Calculated properties

r²SCAN run on rhombohedral PdCu2Sn4 (No. 166), (10-11) surface, t_film = 7.3 Å finished: density of states within about 0.2 eV of the Fermi level = 0.390 states/eV per atom
MS-B86bl run on rhombohedral MnC2O6 (No. 148), 2D sheet, 4 layers thick finished: largest spin moment on one atom = 2.801 μB
PBEsol+U run on tetragonal Cs2UO4 (cesium uranate) (No. 139), (100) surface, t_film = 6.6 Å finished: ionization energy = 3.31 eV
r2SCAN+rVV10 run on rhombohedral Be6NiZn (No. 166), point defect Al_Be (next to 10 Be, 1 Ni and 3 Zn), 1 out of 24 finished: density of states within about 0.4 eV of the Fermi level = 0.174 states/eV per atom